DFT results

Crystal	Space group	System	Method	Remark	Result
sapphire (Al2O3)	-	hydrogen–germanium complex (H_i–Ge_Al), charge 0, atom: O with 3 Al at 1.83 to 1.95 Å and 1 Ge at 2.02 Å, 2.0 Å from the defect	PBEsol ΔSCF on r2SCAN geometries	such values missed their lab check	O 1s core-level binding energy shift from the defect-free crystal -0.54 eV
nitrogen vacancy near the Al2O3/Al0.25Ga0.75N(0001) interface	-	6.1 Å into the Al0.25Ga0.75N from interface 2, the N face, (000-1), of Al0.25Ga0.75N against Al2O3, at a site bonded to 1 Al + 3 Ga, Fermi level at the VBM of Al0.25Ga0.75N, against N2 molecules	HISS	one site in one model; not checked against measurements	ΔHf (q = +3) -0.73 eV; ΔHf (q = +2) 0.29 eV; ΔHf (q = +1) 1.26 eV; ΔHf (q = 0) 5.11 eV; ΔHf (q = -1) 9.18 eV
HfZrO4	P21	N on O's site, an ordered alloy, on the 2a site with 2 Zr + 1 Hf + 1 O neighbours at a mean 2.21 Å	r2SCAN	-	Bader charge of the N atom in charge state -1 -1.67 e
a-InGaZnO (In:Ga:Zn = 1:2:1)	-	O atom (bonded to 2 Ga and 1 Zn; 3.02 Å from the defect) at an O vacancy (charge 0; the missing O was bonded to 1 In, 2 Ga and 1 Zn; nearest metals In at 1.4 Å, Ga at 1.8 Å, Zn at 2.5 Å, Ga at 2.5 Å and Ga at 3.5 Å)	r2SCAN	not checked against measurements; a learned potential made the glass; with the core hole its sign may differ	O 1s binding energy shift in the initial-state approximation, relative to the O mean in the pristine film 0.20 eV; initial-state contribution to the O 1s binding energy shift, referenced to the same atom with no defect present 0.13 eV
amorphous indium zinc oxide with an atomic In:Zn ratio of 1:3	-	10 O atoms (those within 4 Å of the defect) at interstitial H (charge -1; as H on metal; nearest metals In at 2.0 Å, In at 2.1 Å, Zn at 2.4 Å, Zn at 2.6 Å and Zn at 2.7 Å)	r2SCAN	not checked against measurements; a learned potential made the glass; usually not the lowest form at this charge; without the cell's charged background, about 0.2 eV higher per unit of positive charge	initial-state contribution to the mean oxygen 1s binding-energy shift from the same atoms in the absence of the defect -0.17 eV
thiophene adsorbed on diamond(100)-(2×1), with one H on each dimer atom	-	coverage 0.99 × 10¹⁴ cm⁻², molecular state	r2SCAN+rVV10	-	surface distortion energy 0.00 eV; adsorbate deformation energy 0.00 eV; interaction energy of the deformed adsorbate and surface -0.37 eV; non-local dispersion part of the adsorption energy -0.28 eV
Cu on W's site in amorphous W50Si20N30	-	mean over sites	r2SCAN	a learned potential made the glass	Bader partial charge of copper 0.24 e; Bader region volume of the Cu atom 11.8 Å^3; μ(Cu) 0.0 μ_B; dNN of Cu 1.97 Å
SiN(CH3)2* → N(CH3)2* + Si* on the (110) face of Mo3Si terminated by Si	-	-	r2SCAN+rVV10//rev-vdW-DF2	the same calculation in rev-vdW-DF2 missed its lab check	activation energy from the adsorbed reactant 0.24 eV
gaseous Si(iBu)F2	-	name: difluoro(isobutyl)silicon	binary-encounter-Bethe (BEB) theory on Hartree-Fock orbitals with an ωB97M-V threshold	not checked against measurements	total ionisation cross section σ_ion for 10 eV electrons 0.194 Å²; total ionisation cross section σ_ion for 12 eV electrons 0.412 Å²; total ionisation cross section σ_ion for 15 eV electrons 1.19 Å²; total ionisation cross section σ_ion for 20 eV electrons 3.81 Å²; total ionisation cross section σ_ion for 30 eV electrons 8.58 Å²; total ionisation cross section σ_ion for 50 eV electrons 13.0 Å²
transformation of Si(OH)3(OP(O)(OH)2) into P(O)(OH)2(OP(O)(OH)2) by aqueous H3PO4 with Si(OH)4 as the by-product	-	1 M undissociated species in pure water, implicit solvent only	ωB97M-V/SMD//B3LYP-D4	checked against only a few measurements	Gibbs free energy change for the reaction at 25 °C 20.3 kJ/mol; reaction energy (electronic, no ZPE or thermal corrections) 22.9 kJ/mol
gas-phase reaction IrCp(CO)(thf) → IrCp(CO) + THF	-	thf: tetrahydrofuran	a collision-limit estimate on r2SCAN-D4//PBE0-D3(BJ)	not checked against measurements; a ground state's spin is unsure	log10 k∞ (s⁻¹), upper bound, 200 °C 9.0; log10 k∞ (s⁻¹), upper bound, 300 °C 10.9; log10 k∞ (s⁻¹), upper bound, 400 °C 12.1
Ge-doped polar orthorhombic Hf0.5Zr0.5O2 (Pca2₁) with Ge on 6.25% of cation sites	-	σ = 0, Hf15Zr15Ge2O64 SQS (one configuration), monodomain, direction 1 = longest axis, direction 3 = +P defined from the fluorite structure	r2SCAN+rVV10	not checked against measurements	stiffness tensor element c11 314 GPa; stiffness tensor element c22 386 GPa; stiffness tensor element c33 390 GPa; stiffness tensor element c23 133 GPa; stiffness tensor element c13 94 GPa; stiffness tensor element c12 121 GPa
Sc3RhC4	Immm	r2SCAN-relaxed structure, a < b < c	PBEsol + Boltzmann transport with a constant mean free path	not checked against measurements; the lattice has imaginary phonons at 295 K in one or more functionals	[ρ(B) − ρ(0)]/ρ(0) (orbital, B ⊥ J, mean of three axes, Bλ = 100 T nm) 0.82 %; [ρ(B) − ρ(0)]/ρ(0) (orbital, B ⊥ J, mean of three axes, Bλ = 1000 T nm) 31 %; three-axis-averaged longitudinal orbital magnetoresistance at Bλ = 100 T·nm 0.24 %; three-axis-averaged longitudinal orbital magnetoresistance at Bλ = 1000 T·nm 5.2 %
hydrogen transfer from adsorbed HCN to the Si-terminated TiSi(210) surface (b < c < a setting) to form adsorbed CN	-	-	harmonic transition-state theory on optB88-vdW//rev-vdW-DF2	the same calculation in rev-vdW-DF2 missed its lab check on barriers	log10 kf(200 °C) in s⁻¹ 3.8; log10 kf(300 °C) in s⁻¹ 5.5; log10 kf(400 °C) in s⁻¹ 6.7; log10 of the site-normalized backward rate constant in s⁻¹ at unit coverages, 300 °C 7.1; base-10 logarithm of the reactive sticking coefficient at 300 °C 0.0
CF3CO adsorbed on Rh(111)	-	-	rev-vdW-DF2	-	net charge of the adsorbed species by Bader analysis -0.55 e; adsorbate-induced work function change, one adsorbate per 1.01 nm² 0.36 eV; wavenumber of the stiffest harmonic adsorbate mode 1205 1/cm
tetragonal (P42/nmc) HfO2 with Y on 12.5% of the cation sites and Ta on 12.5% of the cation sites	-	stress-free, one quasi-random Hf24Y4Ta4O64 cell	r2SCAN+rVV10	-	mean qB(Y) 2.27 e; mean qB(Hf) 2.74 e; mean qB(Ta) 3.00 e; mean qB(O) -1.36 e